DFT results

Q: What does r2SCAN with spin-orbit coupling give for spinel Sc2ZnSe4?
A: The split-off energy of the valence edge in r2SCAN is 0.422 eV, the spin splitting at the valence edge in r2SCAN is 0.000 meV, the Rashba coefficient of the valence edge in r2SCAN is 0.00 eV Å, the spin splitting at the conduction edge in r2SCAN is 0.000 meV and the Rashba coefficient of the conduction edge in r2SCAN is 0.00 eV Å.

Q: What does r2SCAN+U give for Mo2Cr9Li5O19 (P1)?
A: The volume is 9.7 Å³/atom.

Q: What does r2SCAN+rVV10 give for Ag2ZnSnTe4 (I-42m)?
A: The magnetic moment is 0.00 μB/atom.

Q: What does r2SCANh give for HfCs2O3 (Cmcm)?
A: The formation energy is -2.70 eV/atom.

Q: What does DFT-PBE give for SnPbF6 (R-3)?
A: The volume is 14.5 Å³/atom.

Q: What does DFT-HSE06 give for tetragonal spinel Mn3O4?
A: The largest atomic moment is 4.05 μB, the magnetisation is 0.00 T and the lead of parallel spins over the best other order is -63 meV per magnetic atom.
When Mn3O4 (I41/amd) is measured, the ordered moment is 3.25 μB (hausmannite, for Mn, 4.7 K, octahedral B' site) and the saturation magnetisation is 0.274 T (body-centred tetragonal, 0 K).

Task: estimate the r2SCAN+U+rVV10 result for Fe2NBr3 (Immm).
Answer: magnetic moment 0.00 μB/atom

Task: estimate the r2SCAN+rVV10 result for InTlSb2O8 (Imm2).
Answer: computed least direct gap 0.74 eV

Q: What does DFT-HSE06 give for TaCsSe3 (Cmc21)?
A: The computed least direct gap is 0.52 eV.

Task: estimate the DFT-r2SCAN result for Zn2Li7F11 (P1).
Answer: magnetic moment 0.00 μB/atom

Task: estimate the DFT-r2SCAN result for SiPN3 (C2/m).
Answer: volume 8.4 Å³/atom

Task: estimate the r2SCAN+D4 result for tetradymite-type Bi2TeSe2.
Answer: magnetic moment 0.00 μB/atom

Task: estimate the DFT-r2SCAN result for AcPt2 (I41/amd).
Answer: formation energy -1.11 eV/atom

Task: estimate the DFT-r2SCAN result for SrZnBi2 (I4/mmm).
Answer: magnetic moment 0.00 μB/atom

Task: estimate the DFT-r2SCAN result for SnPtPrLi (P63mc).
Answer: formation energy -0.85 eV/atom

Task: estimate the DFT-PBEsol result for TiSb (P213).
Answer: density 7.39 g/cm³ and states at Fermi level 0.55 per eV per atom